{"compound": "Al2Cu", "space_group": "#12", "system": "(001) facet, slab thickness = 13.5 Å", "method": "EAM (force field)", "E_surf [J/m2]": 1.11}
{"compound": "L10 NiFe", "space_group": "#123", "system": "(101) facet, slab thickness = 8.1 Å", "method": "GGA-PBEsol", "E_surf [J/m2]": 2.51}
{"compound": "C49 TiSi2", "space_group": "Cmcm", "system": "(001) surface, 5.4 Å film", "method": "GGA-PBEsol", "remark": "doubtful: it includes the strain energy of another functional's geometry", "E_surf [J/m2]": 1.97}
{"compound": "Cd2HgSeTe2", "space_group": "#44", "system": "(010) facet, slab thickness = 4.6 Å", "method": "r2SCAN meta-GGA", "remark": "doubtful: it includes the strain energy of another functional's geometry", "E_surf [J/m2]": 0.20}
{"compound": "ordered Mg0.25Hg0.25Zn0.5O", "space_group": "#156", "system": "(11-20) facet, slab thickness = 8.4 Å", "method": "MACE-MPA-0 (machine-learned potential)", "E_surf [J/m2]": 0.65}
{"compound": "NiAgCu4", "space_group": "Cm", "system": "(010) surface, 3.7 Å film", "method": "RPBE", "E_surf [J/m2]": 1.40}
{"compound": "Ta2O5", "space_group": "#65", "system": "(010) facet, slab thickness = 19.5 Å", "method": "GGA-PBEsol", "E_surf [J/m2]": 0.76}
{"compound": "In3GaSb4", "space_group": "Cm", "system": "(010) surface, 11.6 Å film", "method": "DFT-LDA", "remark": "doubtful: it includes the strain energy of another functional's geometry", "E_surf [J/m2]": 0.51}
{"compound": "marcasite FeTe2", "space_group": "Pnnm", "system": "(010) surface, 18.5 Å film", "method": "GGA-PBEsol", "remark": "doubtful", "E_surf [J/m2]": 1.09}
{"compound": "epsilon-Ag3Sn", "system": "(100) facet, slab thickness = 4.8 Å", "method": "PET-MAD-S 1.6 (machine-learned potential)", "E_surf [J/m2]": 0.68}
{"compound": "CdTe", "system": "(110) facet, slab thickness = 4.7 Å", "method": "PET-OMAD-S (machine-learned potential)", "E_surf [J/m2]": 0.22}
{"compound": "In2PBr", "space_group": "Pmn21", "system": "(100) surface, 8.3 Å film", "method": "PET-OMAD-S (machine-learned potential)", "E_surf [J/m2]": 0.10}
{"compound": "ordered In0.2Ga0.4Al0.4As", "space_group": "#8", "system": "(010) facet, slab thickness = 8.2 Å", "method": "PBE+D3", "remark": "doubtful: it includes the strain energy of another functional's geometry", "E_surf [J/m2]": 0.75}
{"compound": "AuAl", "space_group": "#11", "system": "(010) facet, slab thickness = 8.7 Å", "method": "GGA-PBE", "E_surf [J/m2]": 1.01}
{"compound": "Y2CdZrO6", "space_group": "#14", "system": "(001) facet, slab thickness = 5.8 Å", "method": "GGA-PBE", "E_surf [J/m2]": 0.99}
{"compound": "Y3C2I", "space_group": "#164", "system": "(11-20) facet, slab thickness = 3.7 Å", "method": "MACE-MPA-0 (machine-learned potential)", "E_surf [J/m2]": 0.87}
{"compound": "CoNi", "space_group": "#166", "system": "(10-10) facet, slab thickness = 4.2 Å", "method": "PET-OMat-S (machine-learned potential)", "E_surf [J/m2]": 2.40}
{"compound": "BeZnSe2", "space_group": "I-42d", "system": "(110) surface, 7.8 Å film", "method": "PET-MAD-S 1.6 (machine-learned potential)", "E_surf [J/m2]": 0.48}
{"compound": "Na2PtH6", "space_group": "Fm-3m", "system": "(110) surface, 10.2 Å film", "method": "r2SCAN meta-GGA", "E_surf [J/m2]": 0.31}
{"compound": "Ag2Cu2Al", "space_group": "#160", "system": "(11-20) facet, slab thickness = 4.2 Å", "method": "r2SCAN meta-GGA", "remark": "doubtful: it includes the strain energy of another functional's geometry", "E_surf [J/m2]": 1.23}
{"compound": "ScAlN2", "space_group": "P4/mmm", "system": "(110) surface, 6.5 Å film", "method": "PET-OMAD-S (machine-learned potential)", "E_surf [J/m2]": 1.19}
{"compound": "PtGe2", "space_group": "#58", "system": "(010) facet, slab thickness = 9.3 Å", "method": "DFT-LDA", "remark": "doubtful: it includes the strain energy of another functional's geometry", "E_surf [J/m2]": 1.42}
{"compound": "SnPbGe2", "space_group": "R3m", "system": "(11-20) surface, 4.5 Å film", "method": "GGA-PBE", "E_surf [J/m2]": 0.46}
{"compound": "half-Heusler YAuPb", "system": "(110) facet, slab thickness = 14.3 Å", "method": "revPBE", "remark": "doubtful: it includes the strain energy of another functional's geometry", "E_surf [J/m2]": 0.86}